Calculated properties

Cs4BeBi2 [R-3m] was studied in DFT-PBEsol, where its hole mass (harmonic mean over directions) equals 1.109 m_e, its shear modulus (Hill average) equals 4.46 GPa, its Young's modulus (Hill average) equals 11.75 GPa, its elastic constant C11 equals 17.10 GPa and its elastic constant C12 equals 8.38 GPa.
Within AM05, Ba₃Mg₃Pd₃Zn₂Cd [No. 8] is found to have a density of states within about 0.4 eV of the Fermi level of 0.559 states/eV per atom.